Compound & Symmetry & Theory & Volume magnetization μ$_{0M}$ [T] & Spin polarization at the Fermi level [%] \\
\hline
Co2Ni7 & P-31m & r2SCAN meta-GGA & 1.08 & -73 \\
Eu$_3$InP$_3$ & Pnma, no. 62 & r²SCAN+rVV10 & 1.38 & 90 \\